First-principles data

We ran r2SCAN on NbPd2Au2 (space group C2/m) and found that its shear modulus G is 72.5 GPa, its Young's modulus E is 194 GPa, its Poisson ratio is 0.34, its mass per unit volume is 14.4 g/cc, its incompressibility K is 196 GPa and its A^U is 0.70.

When ZrGeSe₃S (space group Cmc2₁) is calculated with r²SCAN+rVV10, the shear modulus G is 21.3 GPa, the Young's modulus E is 52.1 GPa, the Poisson ratio is 0.22, the mass per unit volume is 4.99 g/cc, the incompressibility K is 27.3 GPa and the A^U is 1.6.